DFT results

Compound & Symmetry & System & Functional & Remark & Result \\
\hline
LiCd₂AlSe₄ & I4̄ & - & HSE & - & electron band mass 0.19 m_e \\
CoAuCuBi3 & P-3m1 & -1.6% biaxial strain in the (11-20) plane & MACE-MPA-0 (machine-learned potential) & - & atomic volume 22.1 Å^3/atom \\
Mg2Ta2Sc & I4/mmm & - & HSE & - & D(E) averaged from about 0.2 eV below to about 0.2 eV above EF 0.395 states/eV per atom \\
Pt₃Co₅Pd₂ & P3m1 & - & EAM (force field) & without LO-TO splitting & highest Γ-point phonon frequency 310 cm⁻¹ \\
HfCuIr2Co2Al2 & P-4m2 & -1.5% biaxial strain in the (001) plane & r²SCAN & - & calculated energy gap 0.00 eV \\
VRu₄Ge₃ & I4/mmm & - & LDA & - & D(E) averaged from about 0.2 eV below to about 0.2 eV above EF 0.532 states/eV per atom; largest atomic spin magnetic moment 0.738 Bohr magnetons \\
LaNiAs₂ & P4/nmm & +2% biaxial strain in (001), no Poisson relaxation & GGA-PBEsol & - & D(E) averaged from about 0.2 eV below to about 0.2 eV above EF 0.749 states/eV per atom; strain energy 9.391 meV per atom; mean in-plane stress σ∥ (positive = tensile) 3.625 GPa \\
CuBSSe & Cc & at 8 GPa & r²SCAN & - & atomic volume 14.5 Å^3/atom \\
Ti₁₀PdPt & C2/m & - & r²SCAN+SOC & - & atomic volume 16.4 Å^3/atom \\
1T''-VTe₂ & - & - & BEEF-vdW & - & atomic volume 25.7 Å^3/atom \\
Zr2Co2Ni & Immm & -0.8% biaxial strain in the (001) plane & r²SCAN & - & D(E) averaged from about 0.2 eV below to about 0.2 eV above EF 1.099 states/eV per atom; strain energy 1.156 meV per atom; mean in-plane stress σ∥ (positive = tensile) -1.600 GPa \\
Ga₂ScAl₃N₄P₂ & Cm & (001) plane strained biaxially by -1% & GGA-PBEsol & - & atomic volume 14.1 Å^3/atom \\
NaO₃I & R3m & - & HSE & - & calculated energy gap 3.34 eV \\
triclinic tetrathiafulvalene (C₆H₄S₄) & - & - & MGGAC & - & directionally averaged hole effective mass (harmonic mean) 2.540 m_e \\
HgCu₈ & I4/mmm & - & r²SCAN & - & formation energy 0.07 eV per atom \\
γ-N & - & - & LDA & - & electron band mass 1.33 m_e \\